Simulation summary

According to MACE-MPA-0 (machine-learned potential), ZnSbP [#24] has an enthalpy of formation of 0.02 eV/atom. At the GGA-PBEsol level, ordered Mg₀.₈Cd₀.₂Te [#119] shows an enthalpy of formation of -0.73 eV/atom.